Computed values

1. WHf2VO8 (tungsten hafnium vanadium oxide) [C222]: SevenNet-l3i5 (machine-learned potential) maximum zone-centre vibrational frequency of the computational cell 745.4 cm-1
2. AlIn2N3 (aluminum indium nitride) [Cmc21]: r2SCAN maximum zone-centre vibrational frequency of the computational cell 696.4 cm-1, ΔE_mix vs. P63mc AlN and P63mc InN 11.53 meV atom⁻¹
3. Na4Zn4SiCSe2 [I4mm]: MACE-MPA-0 (machine-learned potential) maximum zone-centre vibrational frequency of the computational cell 464.6 cm-1, ΔE_mix vs. P4mm Na2Zn2CSe and P4mm Na2Zn2SiSe 4.352 meV atom⁻¹
4. Si-I: AM05 maximum zone-centre vibrational frequency of the computational cell 517.4 cm-1
5. CsRbH4P2O8 [Pm]: MACE-MPA-0 (machine-learned potential) maximum zone-centre vibrational frequency of the computational cell 2750 cm-1
6. TiO2 (titanium oxide) [P3121]: r2SCAN maximum zone-centre vibrational frequency of the computational cell 990.0 cm-1
7. zinc-blende InP [F-43m]: GFN1-xTB (tight binding) maximum zone-centre vibrational frequency of the computational cell 330.4 cm-1
8. V2Fe2BiAs (vanadium iron bismuth arsenide) [P-4m2]: optB88-vdW maximum zone-centre vibrational frequency of the computational cell 335.7 cm-1
9. In4Ga2ScAlN8 [C2]: PBE maximum zone-centre vibrational frequency of the computational cell 634.9 cm-1, ΔE_mix vs. I-4 In2GaAlN4 and I-4 In2GaScN4 8.818 meV atom⁻¹
10. GeSn5N8 [Pm]: PBEsol maximum zone-centre vibrational frequency of the computational cell 808.1 cm-1
11. MgAl2S4 [Fd-3m]: PBE maximum zone-centre vibrational frequency of the computational cell 411.3 cm-1
12. GaN (gallium nitride), nanosheet: r2SCAN maximum zone-centre vibrational frequency of the computational cell 837.8 cm-1
13. TlGaTeSe [Ima2]: SevenNet-l3i5 (machine-learned potential) maximum zone-centre vibrational frequency of the computational cell 233.4 cm-1, ΔE_mix vs. I4/mcm TlGaTe2 and I4/mcm TlGaSe2 4.395 meV atom⁻¹
14. Ga2B4N3P3 [Cm]: PET-OMAD-S (machine-learned potential) maximum zone-centre vibrational frequency of the computational cell 1373 cm-1
15. Sn3PbS4 (tin lead sulfide) [Pm-3m]: PBE maximum zone-centre vibrational frequency of the computational cell 137.6 cm-1
16. NaAgRe2O8 (sodium silver rhenium oxide) [I-4]: PBEsol maximum zone-centre vibrational frequency of the computational cell 939.6 cm-1, ΔE_mix vs. I41/a AgReO4 and I41/a NaReO4 0.092 meV atom⁻¹, hole effective mass (harmonic mean over directions) 4.966 mₑ
17. In2SbP [P-4m2]: LDA maximum zone-centre vibrational frequency of the computational cell 293.4 cm-1, ΔE_mix vs. F-43m InSb and F-43m InP 48.41 meV atom⁻¹
18. ZrTiSnSiO8 [I-4m2]: PBE maximum zone-centre vibrational frequency of the computational cell 897.6 cm-1, hole effective mass (harmonic mean over directions) 3.674 mₑ
19. zinc-blende ZnSe: PET-OMAD-S (machine-learned potential) maximum zone-centre vibrational frequency of the computational cell 211.7 cm-1
20. InAl3As4 (indium aluminum arsenide) [P-43m]: LDA maximum zone-centre vibrational frequency of the computational cell 369.5 cm-1
21. Al2AsP [P-4m2]: PBE maximum zone-centre vibrational frequency of the computational cell 403.0 cm-1
22. CsKPtC2 (cesium potassium platinum carbide) [P3m1]: PBE maximum zone-centre vibrational frequency of the computational cell 1823 cm-1
23. Pd-Pb compound PdPb4 [Ccce]: EAM (force field) maximum zone-centre vibrational frequency of the computational cell 118.7 cm-1
24. Na2TaNbO6 [C2]: MACE-MPA-0+D3(BJ) (machine-learned potential) maximum zone-centre vibrational frequency of the computational cell 736.9 cm-1
25. Ag-Cu-Al compound AgCuAl4 [Cmme]: EAM (force field) (remark: doubtful: it relaxed to a cell whose proportions differ from the given one's by over 8%) maximum zone-centre vibrational frequency of the computational cell 308.5 cm-1
26. HfTiO4 [I41/a]: PBEsol maximum zone-centre vibrational frequency of the computational cell 771.8 cm-1
27. Ga2PAs [Pmc21]: PBEsol maximum zone-centre vibrational frequency of the computational cell 361.4 cm-1
28. HfZrSi2O8 [I-4m2]: MACE-MPA-0+D3(BJ) (machine-learned potential) maximum zone-centre vibrational frequency of the computational cell 978.7 cm-1, ΔE_mix vs. I41/amd HfSiO4 and I41/amd ZrSiO4 0.395 meV atom⁻¹
29. altaite (PbTe): PBEsol maximum zone-centre vibrational frequency of the computational cell 83.86 cm-1
30. AgBiBa6N2 (silver bismuth barium nitride) [P-6m2]: PET-OMAD-S (machine-learned potential) maximum zone-centre vibrational frequency of the computational cell 417.6 cm-1
31. SbP [P21]: LDA maximum zone-centre vibrational frequency of the computational cell 296.8 cm-1
32. V2TaNbO8 (vanadium tantalum niobium oxide) [Immm]: PET-OMat-S (machine-learned potential) maximum zone-centre vibrational frequency of the computational cell 764.1 cm-1, ΔE_mix vs. Cmmm VNbO4 and Cmmm VTaO4 -0.153 meV atom⁻¹